We ran DD-PBE0 on HSE06 geometries on a Ru-on-Sn substitution in rutile SnO2 (charge +1, spin 3/2, about D2h symmetry, nucleus: Ru with 6 O at 1.95 to 1.98 Å, part of the defect and with the most spin) (remark: transition-metal guests' couplings missed their lab check; the orbital term is left out, and may be large) and found that its ¹⁰¹Ru isotropic hyperfine constant is 69.0 MHz and its ¹⁰¹Ru anisotropic hyperfine constant b (A∥ = a + 2b) is -1.48 MHz. When a Ru-on-Al substitution in AlN (charge -1, spin 1, about C3v symmetry, nucleus: Ru with 4 N at 2.11 to 2.13 Å, part of the defect and with the most spin) is calculated with HSE06 hybrid DFT (remark: transition-metal guests' couplings missed their lab check; the ground state is unsure; the orbital term is left out, and may be large), the ¹⁰¹Ru isotropic hyperfine constant is 53.1 MHz and the ¹⁰¹Ru anisotropic hyperfine constant b (A∥ = a + 2b) is 29.9 MHz.